Calculated properties

Within r2SCAN+rVV10, In2Ca3As4 (space group C2/c) is found to have an electric field gradient V_zz at In of 1.92 ×10²¹ V/m², a η_Q(In) of 0.72, an In quadrupolar coupling magnitude of 35.8 MHz and a highest In NQR frequency of 5.71 MHz. Within r2SCAN+rVV10, RbMnScSe3 (space group Cmcm) is found to have an electric field gradient V_zz at Rb of 2.75 ×10²¹ V/m², a η_Q(Rb) of 0.30, a Rb quadrupolar coupling magnitude of 8.87 MHz, a highest Rb NQR frequency of 4.50 MHz, an electric field gradient V_zz at Mn of -2.71 ×10²¹ V/m² and a η_Q(Mn) of 0.05. CuPd3Sr2Ge4 (space group P-4m2) was studied in DFT (r2SCAN), where its electric field gradient V_zz at Sr equals -1.09 ×10²¹ V/m², its η_Q(Sr) equals 0.72, its Sr quadrupolar coupling magnitude equals 8.06 MHz, its highest Sr NQR frequency equals 1.28 MHz, its electric field gradient V_zz at Cu equals 0.68 ×10²¹ V/m² and its η_Q(Cu) equals 0.00. Bi2TeSe2 (space group Immm) was studied in r2SCAN+rVV10, where its electric field gradient V_zz at Bi equals 18.7 ×10²¹ V/m², its η_Q(Bi) equals 0.02, its Bi quadrupolar coupling magnitude equals 190 MHz, its highest Bi NQR frequency equals 31.7 MHz, its electric field gradient V_zz at Te equals -44.9 ×10²¹ V/m² and its η_Q(Te) equals 0.16. Within r2SCAN+U, PbIn2NpCl8 (space group P2/m) is found to have an electric field gradient V_zz at Pb of -17.8 ×10²¹ V/m², a η_Q(Pb) of 0.84, an electric field gradient V_zz at In of 6.95 ×10²¹ V/m², a η_Q(In) of 0.29, an In quadrupolar coupling magnitude of 130 MHz and a highest In NQR frequency of 21.5 MHz. SnInCl3 (space group R-3) was studied in r2SCAN+rVV10, where its electric field gradient V_zz at In equals -4.07 ×10²¹ V/m², its η_Q(In) equals 0.00, its In quadrupolar coupling magnitude equals 75.9 MHz, its highest In NQR frequency equals 12.7 MHz, its electric field gradient V_zz at Sn equals -14.6 ×10²¹ V/m² and its η_Q(Sn) equals 0.00. Mn2Ba2RbF11 (space group I4/mmm) was studied in r2SCAN+U, where its electric field gradient V_zz at Rb equals -3.68 ×10²¹ V/m², its η_Q(Rb) equals 0.00, its Rb quadrupolar coupling magnitude equals 11.9 MHz, its highest Rb NQR frequency equals 5.94 MHz, its electric field gradient V_zz at Ba equals -2.33 ×10²¹ V/m² and its η_Q(Ba) equals 0.00. Within DFT (r2SCAN), Zn2PtMgLa (space group Imm2) is found to have an electric field gradient V_zz at La of 8.34 ×10²¹ V/m², a η_Q(La) of 0.33, a La quadrupolar coupling magnitude of 41.5 MHz, a highest La NQR frequency of 8.80 MHz, an electric field gradient V_zz at Mg of -0.87 ×10²¹ V/m² and a η_Q(Mg) of 0.88. Ti2PS (space group R3m) was studied in DFT (r2SCAN), where its electric field gradient V_zz at P equals 0.41 ×10²¹ V/m², its η_Q(P) equals 0.00, its electric field gradient V_zz at S equals 1.36 ×10²¹ V/m², its η_Q(S) equals 0.00, its S quadrupolar coupling magnitude equals 2.29 MHz and its highest S NQR frequency equals 1.14 MHz. NbCuK2S4 (space group Fddd) was studied in r2SCAN+rVV10, where its electric field gradient V_zz at K equals 1.00 ×10²¹ V/m², its η_Q(K) equals 0.81, its K quadrupolar coupling magnitude equals 1.45 MHz, its highest K NQR frequency equals 0.802 MHz, its electric field gradient V_zz at Cu equals -1.83 ×10²¹ V/m² and its η_Q(Cu) equals 0.31. MnZnGe2O6 (space group P21/c) was studied in r2SCAN+U, where its electric field gradient V_zz at Zn equals -8.98 ×10²¹ V/m², its η_Q(Zn) equals 0.28, its Zn quadrupolar coupling magnitude equals 26.5 MHz, its highest Zn NQR frequency equals 7.83 MHz, its electric field gradient V_zz at Mn equals 2.01 ×10²¹ V/m² and its η_Q(Mn) equals 0.80. ScPd4Sn (space group C2/m) was studied in DFT (r2SCAN), where its electric field gradient V_zz at Sc equals 1.23 ×10²¹ V/m², its η_Q(Sc) equals 0.52, its Sc quadrupolar coupling magnitude equals 6.54 MHz, its highest Sc NQR frequency equals 1.36 MHz, its electric field gradient V_zz at Sn equals -7.17 ×10²¹ V/m² and its η_Q(Sn) equals 0.37.